crystal	system	method	remark	result
rutile-type TiO₂–GeO₂ superlattice with (101) interfaces	2 cation layers alternating with 2, unstressed P21/c phase, parent rutile axes, single-domain state at 0 K, strain held fixed	r2SCAN+rVV10 with PBEsol's Born charges and ε∞	this method missed its lab check; undoped rutile TiO2 comes out much too soft	smallest eigenvalue of the static dielectric tensor 23.3; median eigenvalue of the static permittivity tensor ε_s 31.0; highest principal value of the static permittivity tensor 39.2
rock-salt ZnO with 1 Be for Zn in 16 formula units	stress-free, space group R3m, pseudocubic axes a ≤ b ≤ c, single domain at 0 K and fixed strain	PBEsol	the same calculation in r2SCAN+rVV10 missed its lab check; the gap is narrow, which makes responses unsure	smallest eigenvalue of the static dielectric tensor 24.7; median eigenvalue of the static permittivity tensor ε_s 26.5; highest principal value of the static permittivity tensor 26.5
Sn-substituted perovskite SrZrO₃ (6 Sn on Zr sites per 8 formula units)	single SQS cell clamped at its stress-free shape and volume, P21/m space group, pseudocubic setting with a ≤ b ≤ c, one domain, T = 0 K	r2SCAN+rVV10 with PBEsol's Born charges and ε∞	this method missed its lab check	smallest eigenvalue of the static dielectric tensor 16.7; median eigenvalue of the static permittivity tensor ε_s 19.7; highest principal value of the static permittivity tensor 19.7
BaTiO₃–BaZrO₃ perovskite superlattice with (001) orientation	3 and 1 cation planes in turn, stress-free, space group Pmc21, pseudocubic axes a ≤ b, single domain at 0 K and fixed strain	PBEsol	the same calculation in r2SCAN+rVV10 missed its lab check; the cell is polar, so this may be a frozen ferroelectric's response	smallest eigenvalue of the static dielectric tensor 26.2; median eigenvalue of the static permittivity tensor ε_s 36.2; highest principal value of the static permittivity tensor 103
TiO₂ in the rutile structure with Ti partially replaced by Sc and Sb (1 and 1, respectively, in 16 formula units)	putative ground state (lowest found), stress-free, Fmm2, ideal rutile cell axes a ≤ b, single domain at 0 K, constant-strain (clamped) response	r2SCAN+rVV10 with PBEsol's Born charges and ε∞	this method missed its lab check; a very soft mode makes the permittivity uncertain along one axis; functionals disagree over twofold along one direction; functionals disagree on whether it's polar; the cell is polar, so this may be a frozen ferroelectric's response; its symmetry isn't settled; undoped rutile TiO2 comes out much too soft	smallest eigenvalue of the static dielectric tensor 740; median eigenvalue of the static permittivity tensor ε_s 1380; lower bound on the highest principal static permittivity 1100
anatase TiO₂/SiO₂ (001) superlattice	2/1 layers, no applied stress, C2/c, ideal anatase a, b, c with a ≤ b, uniform domain at 0 K, clamped	r2SCAN+rVV10 with PBEsol's Born charges and ε∞	this method missed its lab check	smallest eigenvalue of the static dielectric tensor 12.7; median eigenvalue of the static permittivity tensor ε_s 18.9; highest principal value of the static permittivity tensor 19.3
perovskite SrZrO₃ supercell of 8 formula units with 1 Zr replaced by Y and 1 H added interstitially	lowest-energy config. found, stress = 0, SG P1, pseudocubic a ≤ b ≤ c, single domain, 0 K, const. strain	PBEsol	the same calculation in r2SCAN+rVV10 missed its lab check; the cell is polar, so this may be a frozen ferroelectric's response	smallest eigenvalue of the static dielectric tensor 31.2; median eigenvalue of the static permittivity tensor ε_s 36.9; highest principal value of the static permittivity tensor 42.1
TiO₂ in the rutile structure with Ti partially replaced by Mg and W (1 and 1, respectively, in 16 formula units)	putative ground state (lowest found), stress-free, Fmm2, ideal rutile cell axes a ≤ b, single domain at 0 K, constant-strain (clamped) response	LDA	the same calculation in r2SCAN+rVV10 missed its lab check; functionals disagree over twofold along one direction; functionals disagree on how polar it is; undoped rutile TiO2 comes out much too soft	smallest eigenvalue of the static dielectric tensor 177; median eigenvalue of the static permittivity tensor ε_s 182; highest principal value of the static permittivity tensor 251
a (001) superlattice of anatase TiO2 and HfO2	5 and 1 cation planes in turn, stress-free, space group C2, the ideal anatase cell's axes a ≤ b, single domain at 0 K and fixed strain	r2SCAN+rVV10 with PBEsol's Born charges and ε∞	this method missed its lab check; functionals disagree on whether it's polar	smallest eigenvalue of the static dielectric tensor 22.0; median eigenvalue of the static permittivity tensor ε_s 164; highest principal value of the static permittivity tensor 184
perovskite SrTiO₃:Ba,Zr (2 Ba_Sr + 2 Zr_Ti per 8 f.u.)	single special quasirandom structure, zero stress, SG Cc, pseudocubic a ≤ b ≤ c, monodomain, 0 K, clamped	PBEsol	the same calculation in r2SCAN+rVV10 missed its lab check; the cell is polar, so this may be a frozen ferroelectric's response; omits the quantum motion that keeps real SrTiO3 non-polar	smallest eigenvalue of the static dielectric tensor 41.1; median eigenvalue of the static permittivity tensor ε_s 79.3; highest principal value of the static permittivity tensor 82.6
perovskite SrHfO₃ with 1 In and 1 Ta both substituting for Hf per 8 formula units	lowest-energy ordering found, zero-stress cell, space group P1̄, pseudocubic lattice parameters a ≤ b ≤ c, single domain at 0 K under fixed strain	LDA	the same calculation in r2SCAN+rVV10 missed its lab check	smallest eigenvalue of the static dielectric tensor 25.5; median eigenvalue of the static permittivity tensor ε_s 29.6; highest principal value of the static permittivity tensor 31.4
rutile TiO2 with 1 Ga for Ti and 1 interstitial Li in 16 formula units	lowest arrangement found, stress-free, space group Cm, the ideal rutile cell's axes a ≤ b, single domain at 0 K and fixed strain	PBEsol	the same calculation in r2SCAN+rVV10 missed its lab check; the rutile cell can't hold a distortion that may lower it; undoped rutile TiO2 comes out much too soft	smallest eigenvalue of the static dielectric tensor 88.7; median eigenvalue of the static permittivity tensor ε_s 110; highest principal value of the static permittivity tensor 170
perovskite SrZrO₃ supercell of 8 formula units with 1 Zr replaced by Al and 1 H added interstitially	lowest-energy config. found, stress = 0, SG P1, pseudocubic a ≤ b ≤ c, single domain, 0 K, const. strain	LDA	the same calculation in r2SCAN+rVV10 missed its lab check; the cell is polar, so this may be a frozen ferroelectric's response	smallest eigenvalue of the static dielectric tensor 25.7; median eigenvalue of the static permittivity tensor ε_s 30.8; highest principal value of the static permittivity tensor 58.8
rutile-type TiO₂–ZrO₂ superlattice with (101) interfaces	2 cation layers alternating with 2, unstressed P21/c phase, parent rutile axes, single-domain state at 0 K, strain held fixed	PBEsol	the same calculation in r2SCAN+rVV10 missed its lab check; undoped rutile TiO2 comes out much too soft	smallest eigenvalue of the static dielectric tensor 47.4; median eigenvalue of the static permittivity tensor ε_s 68.2; highest principal value of the static permittivity tensor 95.9
rutile TiO2 with 3 Sb for Ti and 1 Li for Ti in 16 formula units	lowest arrangement found, stress-free, space group C2, the ideal rutile cell's axes a ≤ b, single domain at 0 K and fixed strain	LDA	the same calculation in r2SCAN+rVV10 missed its lab check; the rutile cell can't hold a distortion that may lower it; functionals disagree over twofold along one direction; undoped rutile TiO2 comes out much too soft	smallest eigenvalue of the static dielectric tensor 59.1; median eigenvalue of the static permittivity tensor ε_s 84.2; highest principal value of the static permittivity tensor 124
a (001) superlattice of perovskite SrTiO3 and CaTiO3	1 and 3 cation planes in turn, stress-free, space group Pmc21, pseudocubic axes a ≤ b, single domain at 0 K and fixed strain	r2SCAN+rVV10 with PBEsol's Born charges and ε∞	this method missed its lab check; functionals disagree over twofold along one direction; omits the quantum motion that keeps real SrTiO3 non-polar	smallest eigenvalue of the static dielectric tensor 158; median eigenvalue of the static permittivity tensor ε_s 230; highest principal value of the static permittivity tensor 337